First-principles data

Crystal	Space group	Case	Method	Remark	Result
ordered Pt2Si0.25Ge0.75	P-6m2, #187	-	SevenNet-l3i5 (machine-learned potential)	doubtful: it relaxed to a cell whose proportions differ from the given one's by over 8%	elastic stiffness coefficient c11 206.9 GPa; elastic stiffness coefficient c12 247.8 GPa; elastic stiffness coefficient c13 148.8 GPa; elastic stiffness coefficient c33 157.2 GPa; elastic stiffness coefficient c44 17.38 GPa
rock-salt vanadium monoxide	-	-	PET-OMAD-S (machine-learned potential)	doubtful: the cell is unstable against strain in DFT	elastic stiffness coefficient c11 435.7 GPa; elastic stiffness coefficient c12 137.1 GPa; elastic stiffness coefficient c44 -52.69 GPa
Fe3Ni	Pm-3m	on the lattice of Fe3Pt	SevenNet-0 (machine-learned potential)	-	elastic stiffness coefficient c11 88.44 GPa; elastic stiffness coefficient c12 88.87 GPa; elastic stiffness coefficient c44 37.12 GPa
C1 Si1 Ta1 W1	R3m, #160	-	PET-OMAD-S (machine-learned potential)	doubtful: it relaxed to a cell whose proportions differ from the given one's by over 8%	elastic stiffness coefficient c11 215.2 GPa; elastic stiffness coefficient c12 175.1 GPa; elastic stiffness coefficient c13 222.5 GPa; elastic stiffness coefficient c33 374.1 GPa; elastic stiffness coefficient c44 -41.82 GPa
LaScO3	P3m1	-	MACE-MPA-0 (machine-learned potential)	-	elastic stiffness coefficient c11 152.2 GPa; elastic stiffness coefficient c12 132.9 GPa; elastic stiffness coefficient c13 62.25 GPa; elastic stiffness coefficient c33 118.0 GPa; elastic stiffness coefficient c44 45.12 GPa
Sn2AuIn intermetallic	Fm-3m, #225	-	PET-OMat-S (machine-learned potential)	-	elastic stiffness coefficient c11 42.71 GPa; elastic stiffness coefficient c12 57.93 GPa; elastic stiffness coefficient c44 -49.80 GPa
PdPtS2 (palladium platinum sulfide)	P-3m1, #164	-	MACE-MPA-0 (machine-learned potential)	doubtful: the cell is unstable against strain in DFT	elastic stiffness coefficient c11 48.68 GPa; elastic stiffness coefficient c12 125.5 GPa; elastic stiffness coefficient c13 102.9 GPa; elastic stiffness coefficient c33 152.3 GPa; elastic stiffness coefficient c44 -20.13 GPa
PtCuGa6 intermetallic	P-6m2, #187	-	PET-OMat-S (machine-learned potential)	-	elastic stiffness coefficient c11 47.81 GPa; elastic stiffness coefficient c12 118.1 GPa; elastic stiffness coefficient c13 46.56 GPa; elastic stiffness coefficient c33 91.75 GPa; elastic stiffness coefficient c44 0.08 GPa
As1 Cd2 Cl1	R3m, #160	-	optB88-vdW	doubtful: the cell is unstable against strain in DFT	elastic stiffness coefficient c11 55.41 GPa; elastic stiffness coefficient c12 57.34 GPa; elastic stiffness coefficient c13 20.98 GPa; elastic stiffness coefficient c33 34.06 GPa; elastic stiffness coefficient c44 4.57 GPa
ZnSnO2 (zinc tin oxide)	P4mm, #99	-	MACE-MPA-0+D3(BJ) (machine-learned potential)	-	elastic stiffness coefficient c11 101.2 GPa; elastic stiffness coefficient c12 63.90 GPa; elastic stiffness coefficient c13 6.47 GPa; elastic stiffness coefficient c33 17.63 GPa; elastic stiffness coefficient c44 -1.99 GPa
YMnAs2 (yttrium manganese arsenide)	P4/nmm, #129	-	SevenNet-0 (machine-learned potential)	-	elastic stiffness coefficient c11 131.1 GPa; elastic stiffness coefficient c12 73.17 GPa; elastic stiffness coefficient c13 55.17 GPa; elastic stiffness coefficient c33 141.7 GPa; elastic stiffness coefficient c44 -7.26 GPa
PbZnS2	R-3m	-	SevenNet-l3i5 (machine-learned potential)	-	elastic stiffness coefficient c11 65.33 GPa; elastic stiffness coefficient c12 80.09 GPa; elastic stiffness coefficient c13 48.88 GPa; elastic stiffness coefficient c33 116.6 GPa; elastic stiffness coefficient c44 15.98 GPa
barium zincate	P3m1, #156	at 0.5 GPa	rigid-ion Morse (force field)	doubtful: it relaxed to a cell whose proportions differ from the given one's by over 8%	elastic stiffness coefficient c11 22.74 GPa; elastic stiffness coefficient c12 66.24 GPa; elastic stiffness coefficient c13 42.91 GPa; elastic stiffness coefficient c33 183.0 GPa; elastic stiffness coefficient c44 -163.3 GPa
ordered Mo0.5W0.5Sb	P-3m1, #164	-	MACE-MPA-0 (machine-learned potential)	-	elastic stiffness coefficient c11 75.49 GPa; elastic stiffness coefficient c12 86.04 GPa; elastic stiffness coefficient c13 102.1 GPa; elastic stiffness coefficient c33 184.0 GPa; elastic stiffness coefficient c44 57.35 GPa
I1 Pd1 Pt1 Sb1	P3m1, #156	-	SevenNet-0 (machine-learned potential)	-	elastic stiffness coefficient c11 109.6 GPa; elastic stiffness coefficient c12 111.9 GPa; elastic stiffness coefficient c13 90.69 GPa; elastic stiffness coefficient c33 115.8 GPa; elastic stiffness coefficient c44 14.72 GPa
hafnium monocarbide	P63mc, #186	-	GGA-PBEsol	doubtful: the cell is unstable against strain in DFT	elastic stiffness coefficient c11 106.0 GPa; elastic stiffness coefficient c12 177.0 GPa; elastic stiffness coefficient c13 38.93 GPa; elastic stiffness coefficient c33 290.8 GPa; elastic stiffness coefficient c44 90.12 GPa
Br1 Cs2 F1	P4/mmm, #123	-	PET-MAD-S 1.6 (machine-learned potential)	-	elastic stiffness coefficient c11 45.17 GPa; elastic stiffness coefficient c12 0.55 GPa; elastic stiffness coefficient c13 7.67 GPa; elastic stiffness coefficient c33 56.59 GPa; elastic stiffness coefficient c44 -26.20 GPa
Ge1 Ti1	Pm-3m, #221	-	GGA-PBE	doubtful: the cell is unstable against strain in DFT	elastic stiffness coefficient c11 -37.66 GPa; elastic stiffness coefficient c12 187.2 GPa; elastic stiffness coefficient c44 -125.3 GPa
NiW2 intermetallic	Fm-3m, #225	-	SevenNet-l3i5 (machine-learned potential)	doubtful: the cell is unstable against strain in DFT	elastic stiffness coefficient c11 202.7 GPa; elastic stiffness coefficient c12 240.0 GPa; elastic stiffness coefficient c44 11.97 GPa
ordered PtCuIn0.5Al0.5	P-6m2, #187	-	PET-OMat-S (machine-learned potential)	-	elastic stiffness coefficient c11 231.7 GPa; elastic stiffness coefficient c12 159.9 GPa; elastic stiffness coefficient c13 85.22 GPa; elastic stiffness coefficient c33 280.6 GPa; elastic stiffness coefficient c44 -26.09 GPa
TiNbAl2 intermetallic	Fm-3m, #225	-	MACE-MPA-0 (machine-learned potential)	-	elastic stiffness coefficient c11 10.83 GPa; elastic stiffness coefficient c12 159.3 GPa; elastic stiffness coefficient c44 46.94 GPa
AlNbO4	P-4m2	-	GGA-PBEsol	doubtful: the cell is unstable against strain in DFT	elastic stiffness coefficient c11 383.2 GPa; elastic stiffness coefficient c12 272.4 GPa; elastic stiffness coefficient c13 75.09 GPa; elastic stiffness coefficient c33 288.2 GPa; elastic stiffness coefficient c44 -710.3 GPa
Al1 B1 In1 N3	P3m1, #156	-	r²SCAN+rVV10	doubtful: the cell is unstable against strain in DFT	elastic stiffness coefficient c11 -35.50 GPa; elastic stiffness coefficient c12 454.0 GPa; elastic stiffness coefficient c13 110.6 GPa; elastic stiffness coefficient c33 541.9 GPa; elastic stiffness coefficient c44 57.14 GPa
stannic oxide	P42/nmc, #137	-	r²SCAN	doubtful: the cell is unstable against strain in DFT	elastic stiffness coefficient c11 286.2 GPa; elastic stiffness coefficient c12 271.1 GPa; elastic stiffness coefficient c13 71.73 GPa; elastic stiffness coefficient c33 199.1 GPa; elastic stiffness coefficient c44 -27.98 GPa